Simulation summary

| Compound | Case | Theory | Remark | Molecular adsorption energy (negative if bound) [eV] |
|---|---|---|---|---|
| a-SiO2 (4.1 OH/nm²) | Mo(CO)6 adsorbed on a full inhibitor layer of butylphosphonic acid (bound by BuPO3H2 + OH* → PC4H10O3* + H2O; 3.4 per nm²), less one molecule per cell,, 1.45 nm² supercell | HSE06-D3(BJ)//r²SCAN+rVV10 | not checked against measurements; one patch of a glass that a learned potential made; the slab has a lower form | -0.90 |